WMo (Cmmm) by GGA-PBEsol => volume 15.6 Å³ per atom